Simulation summary

According to r2SCAN, Sc6PdGa2 (space group Immm) has a dNN(Ga–Ga) of 2.42 Å, a minimum scandium–gallium bond distance d_min of 2.67 Å and a minimum scandium–palladium bond distance d_min of 2.86 Å.